DFT results

[HSE06 hybrid DFT] NaHf2Cl6 [P-31m] (remark: doubtful: it includes the strain energy of another functional's geometry): formation energy = -1.58 eV/atom
[MS-PBEl] rhombohedral GdCuF₆ [R3̄m, #166], at the lattice parameters of LaCuF₆ (remark: doubtful): hole mass (harmonic mean over directions) = 1.450 m_e
[vdW-DF] GeH8 [I-4m2], at 1 GPa (remark: doubtful): hole mass (harmonic mean over directions) = 3.797 m_e
[PET-OMat-S (machine-learned potential)] NbCrN [P4/nmm], +0.8% biaxial strain in the (100) plane: energy relative to the unstrained cell = 1.815 meV/atom, mean in-plane stress, positive in tension = 3.067 GPa
[DFT-LDA] tetragonal LaOs₂Ga₂C [P4/mmm, #123]: density of states within about 0.2 eV of the Fermi level = 0.506 states/eV per atom, shear modulus (Hill average) = 117.5 GPa, Young's modulus (Hill average) = 293.5 GPa, elastic constant C11 = 420.5 GPa, elastic constant C12 = 153.7 GPa, elastic constant C13 = 87.99 GPa
[MACE-MPA-0 (machine-learned potential)] Ni5Al [Pmmn]: lowest optical phonon at the zone centre (negative if imaginary) = 85.87 cm⁻¹
[DFT (PBEsol)] rhombohedral CuMg₃O₄ [R3̄m, #166]: formation energy = -2.15 eV/atom
[r2SCAN meta-GGA] SrMg5P4 [P-3m1]: lattice constant a = 4.216 Å, lattice constant c = 13.79 Å, density = 2.606 g/cm³, mean distance to the nearest neighbour = 2.641 Å
[r2SCAN+rVV10] C6H9N5Pd [P-1]: electron effective mass = 5.21 m_e
[HSE06 hybrid DFT] cubic Ag₂Se [Pn3̄m, #224] (remark: doubtful): hole mass (harmonic mean over directions) = 0.879 m_e [experiment: Ag2Se (P212121): hole mass 0.54 m_e]
[r2SCAN+D3(BJ)] monoclinic C₈H₇Cl₄N₂O₂ [P2₁/m, #11], pressurized to 4.5 GPa (remark: doubtful: the cell may not be fully relaxed): shortest distance from H to its first shell of neighbours = 1.013 Å
[HSE06 hybrid DFT] Rb2MoOCl5 [I4mm]: largest spin moment on one atom = 0.896 μB
[EV93] cubic ScPd₃B [Pm3̄m, #221]: density of states within about 0.2 eV of the Fermi level = 0.753 states/eV per atom
[PBEsol+DMFT] trigonal SrCuTeO₆ [P3̄1c, #163], (0001) in-plane biaxial strain of +1.6%: largest lasting moment of a d shell in the paramagnet = 0.260 μB, largest instantaneous moment of a d shell = 0.977 μB, mass enhancement of the quasiparticles = 1.268
[LDA (VWN)] hexagonal Zr₃CrAl₃Si₂ [P6̄2m, #189]: density of states within about 0.2 eV of the Fermi level = 0.715 states/eV per atom, spin polarisation near the Fermi level = -11.78 %, largest spin moment on one atom = 1.101 μB
[r2SCAN meta-GGA] tetragonal Zr₄NiIn [P4/mcc, #124], pressurized to 6 GPa: density of states within about 0.4 eV of the Fermi level = 1.214 states/eV per atom
[OFR2] tetragonal ordered CeSeBr₀.₅Cl₀.₅ [P4̄m2, #115], under uniaxial strain of +2% in the [001] direction (remark: doubtful: the average over energy may be far from the value at the Fermi level itself, and can even change the other way): density of states within about 0.2 eV of the Fermi level = 1.752 states/eV per atom
[r2SCAN meta-GGA] tetragonal Au₁₂In₃Sn [P4/mmm, #123]: formation energy = -0.08 eV/atom
[rVV10] monoclinic C₄HN₅ [P2₁/c, #14], (010) in-plane biaxial strain of +1.6%: energy relative to the unstrained cell = 0.748 meV/atom, mean in-plane stress, positive in tension = 0.588 GPa
[r2SCAN meta-GGA] Y4LuP5 [I4/m], +2% biaxial strain in the (001) plane: density of states within about 0.2 eV of the Fermi level = 0.066 states/eV per atom, energy relative to the unstrained cell = 11.88 meV/atom, mean in-plane stress, positive in tension = 4.117 GPa
[BEEF-vdW] trigonal Pb₂In₂S₃Po₂ [P3̄m1, #164], (0001) in-plane biaxial strain of +1.6%: energy relative to the unstrained cell = 2.547 meV/atom, mean in-plane stress, positive in tension = 0.935 GPa
[r2SCAN meta-GGA] trigonal Hf₁₀Ga₆N [P3̄1m, #162]: lattice constant a = 7.924 Å, lattice constant c = 5.655 Å, density = 11.97 g/cm³, mean distance to the nearest neighbour = 2.576 Å, shortest distance from Ga to its first shell of neighbours = 2.744 Å, longest distance from Ga to its first shell of neighbours = 3.460 Å
[DFT (PBEsol)] trigonal Mg₃Pb₃Se₅Te [P3m1, #156] (remark: doubtful): mean electronic relative permittivity = 7.437, long-wavelength refractive index (mean over directions) = 2.727
[HSE06+D3(BJ)] orthorhombic ordered HfBr₂.₅Cl₀.₅ [Amm2, #38]: volume = 28.7 Å³/atom